When Ag₂CdSiSeTe₃ (Cm, no. 8) (-3.6% biaxial strain parallel to (100), zero out-of-plane strain) is calculated with HISS, the theoretical band-gap energy is 1.71 eV.
When Zr3AgZn2 (P4/mmm) (-1.6% biaxial strain in the (001) plane) is calculated with HSE, the volume is 18.9 Å³ per atom.
We ran r²SCAN on yttrium aluminum chromium nitride (Y₆AlCr₂N₃) (C2/m, no. 12) (remark: not the ground state) and found that its theoretical band-gap energy is 0.00 eV.
When Al₄NP₂As (R3m, no. 160) is calculated with PET-OMat-S (machine-learned potential), the min. optical phonon freq. at Γ (imag. as negative) is 68.63 cm-1.
When the Ti-Ir compound TiIr (Cmmm, no. 65) ((001) in-plane biaxial strain of -1.5%) is calculated with r²SCAN, the min. optical phonon freq. at Γ (imag. as negative) is 103.9 cm-1.
We ran rVV10 on VSe₂ (vanadium diselenide) (P6₃/mmc, no. 194) (same cell size and shape as VS₂) and found that its theoretical band-gap energy is 0.00 eV.
We ran r²SCAN on the V-Ag-Au compound V₁₀AgAu (C2/m, no. 12) and found that its min. optical phonon freq. at Γ (imag. as negative) is 57.37 cm-1.
We ran WC on lanthanum yttrium scandium oxide (La₂YScO₆) (R3, no. 146) and found that its formation enthalpy is -3.58 eV per atom.
We ran MACE-MPA-0 (machine-learned potential) on Ti₄SiGe₃Te₄ (I-42m, no. 121) and found that its formation enthalpy is -0.58 eV per atom.
We ran LDA on cesium lead fluoride (Cs₂PbF₆) (P-3m1, no. 164) and found that its formation enthalpy is -2.64 eV per atom.
We ran GGA-PBEsol on Mg₂HgSSe₂ (P3m1, no. 156) and found that its direction-averaged hole mass m_h (harmonic mean) is 0.227 mₑ, its Hill shear modulus is 15.02 GPa, its VRH Young's modulus is 41.03 GPa, its C11 is 77.19 GPa and its C12 is 41.09 GPa.
When the Zr-In compound ZrIn₆ (Fm-3m, no. 225) is calculated with r²SCAN, the volume is 25.2 Å³ per atom.
We ran LDA on HfSn₃S₆Te₂ (P3m1, no. 156) and found that its volume is 23.2 Å³ per atom.
When lutetium rhodium antimonide (Lu₂Rh₂Sb) (Immm, no. 71) is calculated with HISS+SOC, the theoretical band-gap energy is 0.00 eV.
We ran GGA-PBEsol on Hf2Pt2TlSb (I-42d) (remark: doubtful) and found that its ε(0) is 22.1.
When Mg5ZnS2Te4 (P3m1) (-1.2% biaxial strain in the (0001) plane) is calculated with HSE, the theoretical smallest direct gap is 2.441 eV, the energy difference ΔE with respect to the unstrained lattice is 2.175 meV/atom and the avg. in-plane stress (+ = tension) is -1.013 GPa.
When Hf₄Al₂CF (P-3m1, no. 164) is calculated with HISS+SOC, the theoretical band-gap energy is 0.00 eV.
When AgAlS₂ (silver aluminum sulfide) (P3m1, no. 156) is calculated with GGA-PBEsol, the ε(0) is 20.2.
We ran HSE on 2H-silver aluminate (+1% [0001] uniaxial strain) and found that its theoretical smallest direct gap is 3.925 eV.
When the Ti-Nb compound TiNb₅ (C2/m, no. 12) is calculated with HSE, the theoretical band-gap energy is 0.00 eV.
When the Y-Ag-Zn compound YAg₄Zn₂ (I4/mmm, no. 139) is calculated with LDA, the density of states N(E) averaged over approximately E_F ± 0.4 eV is 0.412 states/eV per atom.
When SrCaO4 (C2) is calculated with r²SCAN, the min. optical phonon freq. at Γ (imag. as negative) is 132.0 cm-1, the isotropic average of the lattice thermal conductivity tensor at 300 K is 5.408 W/m-K and the mean phonon thermal conductivity κ_ph at 300 K, excluding phonon-isotope scattering is 5.427 W/m-K.
We ran GGA-PBEsol on the Cu-Au compound CuAu (P6/mmm, no. 191) and found that its density of states N(E) averaged over approximately E_F ± 0.2 eV is 0.327 states/eV per atom.
We ran optB86b-vdW on SrMg2In2 (I4/mmm) and found that its volume is 28.2 Å³ per atom.